According to r2SCAN+rVV10, the reaction RuO4 → RuO4 (which only trades O with the surface, and is left with no bond to it) on amorphous SiO2 with 4.1 Si-CH3 per nm² (1.45 nm² cell) (remark: this method missed its lab check on barriers; a lower path may exist; may include the release of crowding strain; one patch of a glass that a learned potential made; the saddle may be that of another motion; the slab may have a lower form) has an apparent activation energy relative to the separated reactants of 1.92 eV.